Computed values

- gaseous PtH⁺, singlet, cation of: platinum monohydride: ωB97M-V//ωB97X-D3(BJ) (remark: spin-contaminated; the ion may have a lower form) electronic energy difference (triplet minus singlet) 0.29 eV
- unsupported ultrathin film of rutile-phase TiO<sub>2</sub> (P42/mnm) consisting of 6 cation planes parallel to (110), 2-by-1 cell, both faces clean: r2SCAN on r2SCAN+rVV10 geometries (remark: not checked against measurements; these methods wrongly put other TiO2 phases below rutile) relative energy E<sub>rel</sub> (bulk P42/mnm rutile = 0) 125.1 meV per cation
- amorphous InGaZnO4 (cooled at 270 K/ps), O atom (bonded to 1 In, 1 Ga and 2 Zn; 3.40 Å from the defect) at an O vacancy (charge +2; the missing O was bonded to 1 Ga and 2 Zn; nearest metals Ga at 2.0 Å, Ga at 3.0 Å, Zn at 3.0 Å, Zn at 3.0 Å and Ga at 3.1 Å): HSE06 on r2SCAN geometries (remark: such values missed their lab check; a learned potential made the glass; includes a lasting rearrangement of the glass; the sign means little, as η is near 1) nuclear quadrupole coupling constant C_Q of ¹⁷O 1.81 MHz
- TiSi<sub>2</sub> (Fddd), Mo<sub>Si</sub> defect, a < b < c axis setting: PBEsol + defect scattering theory (remark: not checked against measurements) isotropic average of the dilute-limit defect resistivity per at.% 29.8 μΩ cm per at.%
- β-Si<sub>3</sub>N<sub>4</sub> (P6<sub>3</sub>/m), Au<sub>Si</sub> defect, spin magnetic moments of 0 and 1 μB in charge states -1 and -2, respectively, metastable in charge state -1: r²SCAN (remark: a lower electronic state was found; from an extrapolated curve; such barriers missed their lab check, and real ones can be far lower) classical hole trapping barrier from configuration-coordinate potential energy curves, defect charge -2 before capture 0.63 eV
- isolated He⁰–Os⁰ atom pair, lowest potential curve found, separated-atom asymptote set to zero: scalar-relativistic Hartree-Fock (remark: not checked against measurements) interatomic potential at 0.35 Å 689.6 eV, interatomic potential at 0.4 Å 487.7 eV, interatomic potential at 0.45 Å 351.3 eV, interatomic potential at 0.5 Å 257.0 eV
- lone sodium atom on a free-standing one-layer GaSe membrane with one missing Se atom in the top face: HSE06+rVV10 on r2SCAN+rVV10 geometries (remark: the same calculation in r2SCAN+rVV10 missed its lab check) maximum binding energy over all sites, relative to the free atom (positive = bound) 1.76 eV, transition-state energy relative to the isolated atom, for passage through the sheet 1.30 eV, ΔE<sub>min</sub> (ref. adatom on pristine sheet) -1.15 eV, energy relative to an adatom on the pristine sheet at the transition state for passing through 1.91 eV
- initially bare bixbyite In2O3(111), after adsorbing 10.1 H per nm², 1.78 nm² cell: r2SCAN+rVV10 (remark: a rebuilt layer, which a real surface needn't reach; electrons probably enter the slab's conduction band, so it's sensitive to the cell and method) change in vacuum level on surface modification, aligned to the potential in the slab interior -1.15 eV
- N2 adsorbed on Si-terminated tetragonal WSi2(112): optB88-vdW//rev-vdW-DF2 (remark: the same calculation in rev-vdW-DF2 missed its lab check on binding energies) ΔG<sub>ads</sub> (harmonic approximation, 200 °C, 10 Pa) 0.71 eV, ΔG<sub>ads</sub> (harmonic approximation, 300 °C, 10 Pa) 0.88 eV, ΔG<sub>ads</sub> (harmonic approximation, 400 °C, 10 Pa) 1.04 eV
- wurtzite GaN co-doped with Mg (16.7% of cation sites) and Ta (8.33% of cation sites), unstressed single-domain crystal, disorder represented by a single Ga<sub>36</sub>Mg<sub>8</sub>Ta<sub>4</sub>N<sub>48</sub> quasirandom cell: GGA-PBEsol (remark: not checked against measurements) piezoelectric constant e<sub>33</sub> 1.04 C/m2, piezoelectric constant e<sub>31</sub> -0.41 C/m2, piezoelectric constant e<sub>15</sub> -0.26 C/m2, substrate-clamped piezoelectric coefficient (e<sub>31</sub>,f) -0.75 C/m2
- the gas-phase dissociation CH2F → CH2 + F: r2SCAN-D4//ωB97X-D3(BJ) (remark: not checked against measurements) dissociation energy at 0 K 5.08 eV
- a Si dangling bond (backed by three O) with added O near the interface of SiO2 on the polar faces of 4H-SiC, 4.6 Å into the amorphous SiO2 from interface 1, the Si face, (0001), of 4H-SiC against SiO2: HSE (remark: one site in one model; the site was built around H, so may be tight; a lower structure may be missing; the passivant also bonds to other atoms; not checked against measurements) passivation reaction energy referenced to O<sub>2</sub> molecules, with the Fermi level at midgap of 4H-SiC (negative = exothermic) -2.80 eV, passivation reaction energy (negative if exothermic) from H2O, releasing H2 (Fermi level at mid-gap of 4H-SiC) -0.19 eV
- Cl* on Si-precovered, Co/Si-terminated CoSi(100) (16.6 Si*/nm²), A = 1.56 nm²: rev-vdW-DF2 (remark: this method missed its lab check on clean surfaces; the surface itself rearranges; the layer rearranges into a lower form than its reference; the clean surface's cell may differ in width) adsorption energy relative to that on the clean surface (positive = destabilized) -0.92 eV
- otherwise clean Si<sub>0.5</sub>Ge<sub>0.5</sub>(001)-(2×1) strained to the Si lattice constant (−2.0%), reaction H* + H* → H2(g) (recombinative desorption) at the two atoms of one dimer (Si-H and Si-H), surface supercell of 2.36 nm²: r2SCAN+rVV10 (remark: this method missed its lab check on barriers; one random arrangement of the alloy) ΔE‡ 2.47 eV, reverse barrier height with respect to the products in their adsorbed state 0.52 eV
- the gas-phase dissociative electron attachment e⁻ + CuFCl → CuF⁻ + Cl: r2SCAN-D4//ωB97X-D3(BJ) (remark: not checked against measurements; an electronic state is unsure) thermodynamic threshold (T = 0 K) 1.87 eV
- 6-atom W cluster on the Ag(111) surface, lowest-lying isomer found, unreacted with the support: r2SCAN+rVV10 (remark: this method missed its lab check; rests on an intact structure that is metastable against reacting with the surface) −E<sub>form</sub> per atom of the adsorbed cluster, relative to isolated adatoms (positive = stable) 3.04 eV, dissociation energy for loss of one atom as an isolated adatom 3.62 eV, formation energy per atom with respect to bulk metal 2.97 eV, mean adsorption energy per atom relative to free atoms (positive = exothermic) 5.39 eV, dissociation energy into adsorbed 4-atom and 2-atom clusters 4.52 eV, dissociation energy into adsorbed 3-atom and 3-atom clusters 3.85 eV